Calculated properties

tetragonal Rb2N3I(100) (space group P4/mbm, #127), 12.4 Å film
functional: HSE06
calculated bandgap: 4.88 eV

orthorhombic RuUB4 (space group Cmmm, #65)
functional: BEEF-vdW
calculated bandgap: 0.00 eV

cubic Pt12Cr3Mn (space group Im-3m, #229)
functional: LDA
calculated bandgap: 0.00 eV

orthorhombic Zn3AuCa(110) (space group Cmcm, #63), 15.3 Å film
functional: HSE06
calculated bandgap: 0.00 eV

trigonal KGeVCl6 (space group P312, #149)
functional: TASK
calculated bandgap: 0.25 eV

tetragonal InPd4Y5(101) (space group P4/mmm, #123), 10.3 Å film
functional: PBEsol
calculated bandgap: 0.00 eV

orthorhombic GaIn4P3As2(100) (space group Imm2, #44), 4.1 Å film
functional: HSEsol
calculated bandgap: 2.31 eV

Na6LaLuAs4 (space group C2/m)
functional: OFR2
calculated bandgap: 1.06 eV

monoclinic Ac2Li6As3P (space group Cm, #8)
functional: HSE06
calculated bandgap: 1.13 eV

orthorhombic TlHg2WF6(001) (space group Immm, #71), 9.7 Å film
functional: rev-vdW-DF2
calculated bandgap: 0.00 eV

α-ZrI2 (space group P21/m), sheet, 1 layer
functional: rVV10
calculated bandgap: 0.46 eV
experimental value: bulk ZrI2 (α (β-MoTe2 type), P21/m): band gap = 0.1 eV (approximate, electrical)

GaNi2Zr, (110) slab, about 8 Å thick, with In for the outermost Ga
functional: HSE06
calculated bandgap: 0.00 eV